First-principles data

formula & symmetry & functional & result \\
\hline
Ca2MnPtO6 & C2/m & r2SCAN+U & formation energy -2.1 eV/atom \\
Ni4Rh4Zn & I4/mmm & r2SCAN & σ_abs/V for a small spherical nanoparticle in water at λ = 400–700 nm 12 μm²/μm³; σ_abs/V for a small spherical nanoparticle in water at λ = 700–1350 nm 2.7 μm²/μm³ \\
VCr3Mn2 & Cm & r2SCAN & stiffness matrix element C44 64.0 GPa; stiffness matrix element C55 89.9 GPa; stiffness matrix element C66 90.8 GPa; stiffness matrix element C15 1.3 GPa; stiffness matrix element C25 0.1 GPa; stiffness matrix element C35 0.3 GPa \\
MnRu2 & Cmcm & r2SCAN & orbital-resolved DOS at EF for Mn 3d (eV⁻¹ per Mn atom) 0.59; orbital-resolved DOS at EF for Ru 4d (eV⁻¹ per Ru atom) 0.78 \\
La3Ni4Ga4 & I-43m & r2SCAN & formation energy -0.6 eV/atom \\
Ti6ZnIn & P4/mmm & r2SCAN & Drude plasma frequency 2.47 eV; root-mean-square Fermi velocity 2.16 ×10⁵ m/s; ρ0 × λ 18.6 ×10⁻¹⁶ Ω m²; minimum unscreened plasma frequency 2.41 eV; largest principal plasma frequency 2.58 eV; resistivity–mean free path product along the best axis 16.4 ×10⁻¹⁶ Ω m² \\
WMo2Se6 & P3m1 & r2SCAN+rVV10 & conduction-band effective mass parallel to the ab plane 0.66 m₀; electron effective mass along the c axis 0.95 m₀ \\
C7H6ClN3 & P2_1/c & r2SCAN+rVV10 shifted to the HSE06 gap & refractive index at 589 nm for light polarized along a 1.64; n(589 nm, E ⊥ ab) 2.00; RI at 589 nm (along b) 2.02 \\
NaNdS2 & R-3m & r2SCAN & K/G 1.54; longitudinal sound velocity vL 4.61 km s⁻¹; transverse sound velocity 2.72 km s⁻¹; average acoustic velocity 3.01 km s⁻¹; Debye temperature θD 309 K; amorphous limit of the lattice thermal conductivity 0.66 W m-1 K-1 \\
C14H22O4 & P21 & HSE06 & computed band-gap energy 7.2 eV \\
RbNpCl4 & C2/c & r2SCAN+rVV10 & Np–Cl nearest-neighbor distance 2.84 Å; Rb–Cl nearest-neighbor distance 3.30 Å \\
LaZn2GaGe & P4/nmm & r2SCAN & unscreened Drude ħω_p 3.30 eV; lowest unscreened intraband plasma energy over electric-field directions 1.93 eV; lowest-energy plasmon 13.44 eV; solar absorptance of an opaque sample 41 %; light transmittance τv of a 10 nm layer 18 %; hyperbolic bandwidth 0.00 eV \\
BaLa2Zn3 & P4/mmm & r2SCAN & σ_abs/V for a small spherical nanoparticle in water at λ = 400–700 nm 24 μm²/μm³; σ_abs/V for a small spherical nanoparticle in water at λ = 700–1350 nm 5.8 μm²/μm³ \\
Sc2FeAuC & P4/mmm & r2SCAN & stiffness matrix element C11 256 GPa; stiffness matrix element C12 48.6 GPa; stiffness matrix element C13 62.6 GPa; stiffness matrix element C33 322 GPa; stiffness matrix element C44 55.2 GPa; stiffness matrix element C66 60.4 GPa \\
TaRh6Be5 & Immm & r2SCAN & ε′(633 nm) 3.6; imaginary part of the dielectric function at 633 nm 20 \\
CoNiB2 & Amm2 & r2SCAN & orbital-resolved DOS at EF for Co 3d (eV⁻¹ per Co atom) 0.54; orbital-resolved DOS at EF for Ni 3d (eV⁻¹ per Ni atom) 0.25; orbital-resolved DOS at EF for B 2p (eV⁻¹ per B atom) 0.13 \\